{"formula": "Pd3Cu5", "sg": "Cmmm", "case": "+1.6% uniaxial strain along [001]", "xc": "HSE06 hybrid DFT", "remark": "doubtful: it relaxed to a cell whose proportions differ from the given one's by over 8%", "calculated bandgap [eV]": 0.0}
{"formula": "B2BaO6Zr", "sg": "R-3", "xc": "DFT (PBEsol)", "remark": "without LO-TO splitting", "top zone-centre optical mode [cm-1]": 1240}
{"formula": "Nb2SnS6", "sg": "P-3m1", "xc": "PBEsol+DMFT", "largest long-lived d-shell local moment in the paramagnetic state [μ_B]": 0.194, "largest equal-time local magnetic moment of any d shell [μ_B]": 1.680, "mass enhancement m*/m": 1.156}
{"formula": "Ga2MgSrZn", "sg": "I-4m2", "case": "+0.75% equibiaxial strain in (110)", "xc": "rev-vdW-DF2", "electronic DOS in a window of about ±0.2 eV centered on the Fermi energy [states/eV per atom]": 0.439, "E(ε) − E(0) [meV per atom]": 0.670, "⟨σ_∥⟩ (tension positive) [GPa]": 0.691}
{"formula": "AgLaO2", "sg": "R-3m", "xc": "optPBE-vdW", "mean atomic volume [Å^3/atom]": 20}
{"formula": "GaIn2N3", "sg": "Imm2", "xc": "GFN1-xTB (tight binding)", "mean atomic volume [Å^3/atom]": 16}
{"formula": "MoN", "sg": "P63/mmc", "case": "+2.4% equibiaxial strain in (10-10)", "xc": "PET-OMAD-S (machine-learned potential)", "E(ε) − E(0) [meV per atom]": 22.93, "⟨σ_∥⟩ (tension positive) [GPa]": 15.41}
{"formula": "AlCaMgZn", "sg": "F-43m", "case": "under 1.5 GPa pressure", "xc": "LAK", "mean atomic volume [Å^3/atom]": 21}